{"formula": "Rb2GdThO3N", "sg": "Pm", "xc": "r2SCAN+rVV10", "magnetic moment [μB per atom]": 0.00}
{"formula": "monoclinic LuPaO₄", "sg": "C2/m, No. 12", "xc": "r2SCAN meta-GGA", "magnetic moment [μB per atom]": 0.00}
{"formula": "trigonal MgBe₂P₂", "sg": "P3̄m1, No. 164", "xc": "r2SCAN+rVV10", "magnetic moment [μB per atom]": 0.00}
{"formula": "monoclinic Hf₂CuBeAl₂", "sg": "C2/m, No. 12", "xc": "r2SCAN meta-GGA", "remark": "the magnetic order is undecided", "magnetic moment [μB per atom]": 0.24}
{"formula": "β-YF₃", "xc": "r2SCAN+rVV10", "magnetic moment [μB per atom]": 0.00}
{"formula": "monoclinic Mg₂CdO₃", "sg": "C2/m, No. 12", "xc": "r2SCAN+rVV10", "magnetic moment [μB per atom]": 0.00}
{"formula": "orthorhombic CoIn₂", "sg": "Fddd, No. 70", "xc": "r2SCAN meta-GGA", "remark": "the magnetic order is undecided", "magnetic moment [μB per atom]": 0.00}
{"formula": "Al6Zr20N15", "sg": "Amm2", "xc": "DFT (PBEsol)", "magnetic moment [μB per atom]": 0.00}
{"formula": "PtGa", "sg": "P213", "xc": "DFT (PBEsol)", "magnetic moment [μB per atom]": 0.00}
{"formula": "rhombohedral Mg₃Ni₄ScTi₈O₂₄", "sg": "R3̄, No. 148", "xc": "r2SCAN meta-GGA", "magnetic moment [μB per atom]": 0.17}
{"formula": "monoclinic CoNi₃Pd₂", "sg": "C2/m, No. 12", "xc": "r2SCAN meta-GGA", "magnetic moment [μB per atom]": 0.83}
{"formula": "orthorhombic Mn₅Si₂", "sg": "Ibam, No. 72", "xc": "r2SCAN meta-GGA", "magnetic moment [μB per atom]": 0.12}